Calculated properties

MS-B86bl gives Rb3AgMg4Sb4 (I4mm) a computed band gap of 0.00 eV.